BaSrLaBiO6 [P-1] by DFT (r2SCAN) -> bulk modulus 116 GPa
orthorhombic Ba2CaBi2 [Cmc21, No. 36] by DFT (r2SCAN) -> bulk modulus 25 GPa
tetragonal Cu2MgGeSe4 [I-42m, No. 121] by DFT (r2SCAN) -> bulk modulus 63 GPa
monoclinic Er2Mn2Si2C [C2/m, No. 12] by DFT (r2SCAN) -> bulk modulus 105 GPa
tetragonal Ti2VPd [P4/mmm, No. 123] by DFT (r2SCAN) -> bulk modulus 140 GPa
rhombohedral BiZnO3 [R3, No. 146] by r2SCAN+rVV10 -> bulk modulus 137 GPa
T2-MgAl2C2 [P-3m1, No. 164] by DFT (r2SCAN) -> bulk modulus 143 GPa
monoclinic Sr2Au3Bi [P21/m, No. 11] by DFT (PBEsol) -> bulk modulus 58 GPa
Ni6Ge2B [P-62m] by DFT (r2SCAN) -> bulk modulus 209 GPa
rhombohedral Mn5Ni8Sn3 [R-3m, No. 166] by DFT (r2SCAN) -> bulk modulus 150 GPa
rhombohedral CrTiN2 [R-3m, No. 166] by r2SCAN+U -> bulk modulus 271 GPa
monoclinic Ag2CuP4O12 [C2/c, No. 15] by r2SCAN+U -> bulk modulus 47 GPa
BaNiOsO6 [P312] by DFT (r2SCAN) -> bulk modulus 79 GPa
tetragonal NdCoGa5 [P4/mmm, No. 123] by DFT (r2SCAN) -> bulk modulus 91 GPa
trigonal Mg3Nb6O11 [P-3m1, No. 164] by r2SCAN+rVV10 -> bulk modulus 201 GPa
211 MAX phase Zr2AlC by DFT (r2SCAN) -> bulk modulus 132 GPa
monoclinic Ag2ZnSiTeS3 [Cm, No. 8] by DFT (r2SCAN) -> bulk modulus 60 GPa
monoclinic La2NiTiO6 [P21/m, No. 11] by r2SCAN+U -> bulk modulus 164 GPa
chalcopyrite BeSnAs2 by r2SCAN+rVV10 -> bulk modulus 70 GPa
monoclinic Ge2MoO5 [P21/c, No. 14] by r2SCAN+rVV10 -> bulk modulus 21 GPa
tetragonal AgBe2GaS4 [I-42m, No. 121] by DFT (r2SCAN) -> bulk modulus 84 GPa
ScAu2Al [Fm-3m] by DFT (r2SCAN) -> bulk modulus 129 GPa
monoclinic K3Hg4F12 [Pm, No. 6] by r2SCAN+rVV10 -> bulk modulus 45 GPa
KAuSe2 [P4/mbm] by DFT (r2SCAN) -> bulk modulus 25 GPa